{"formula": "NbFeCo₄", "sg": "F4̄3m, No. 216", "case": "neutral Co monovacancy (VCo), relative to the pure elements, supercell of 24 atoms", "xc": "DFT (PBEsol)", "defect formation enthalpy ΔH_f [eV]": 1.54}
{"formula": "BaRh₆Si₄", "sg": "P6̄m2, No. 187", "case": "Pb at the Si position (PbSi) (9-fold site), 1 out of 12", "xc": "DFT (PBEsol)", "DOS within ~0.4 eV of E_F [states/eV per atom]": 0.397}
{"formula": "PbNbF₆", "sg": "Fm3̄m, No. 225", "case": "vanadium at the Nb position, 1 out of 4", "xc": "DFT (PBEsol)", "DOS within ~0.4 eV of E_F [states/eV per atom]": 0.532, "spin polarization around the Fermi energy [%]": 82.10, "M_tot per cell [μ_B]": 4, "maximum site-projected spin moment [μ_B]": 1.398}
{"formula": "ordered Mg₀.₇₅Cd₀.₁₂₅Zn₀.₁₂₅O", "sg": "C2/m, No. 12", "case": "neutral F at an interstitial site (Fᵢ), supercell of 32 atoms", "xc": "DFT (PBEsol)", "calculated max. energy gap near E_F [eV]": 1.157, "calculated energy of the lowest unoccupied state relative to the highest occupied state [eV]": 1.157}
{"formula": "ZrTaC₂", "sg": "P3m1, No. 156", "case": "Pb at the Ta position (PbTa) (site 2 of 3), 1 out of 9", "xc": "r2SCAN meta-GGA", "DOS within ~0.4 eV of E_F [states/eV per atom]": 0.269}
{"formula": "ScSeS", "sg": "P2₁, No. 4", "case": "(100) surface plane, d_slab = 3.7 Å", "xc": "HSE06 hybrid DFT", "remark": "doubtful: it includes the strain energy of another functional's geometry", "γ_surf [J/m^2]": 0.48}
{"formula": "ordered Zr₀.₅Ti₀.₅TaN₂", "sg": "Pmm2, No. 25", "case": "Hf at the Ti position (HfTi), 1 out of 4", "xc": "r²SCAN+SOC", "substitution energy [eV]": -0.10}
{"formula": "Pb₃Sn₃SSe₅", "sg": "P3m1, No. 156", "case": "neutral Sn monovacancy (VSn) (site 2 of 3), relative to the pure elements, supercell of 36 atoms", "xc": "r²SCAN+SOC", "remark": "doubtful: it includes the strain energy of another functional's geometry", "defect formation enthalpy ΔH_f [eV]": 0.90}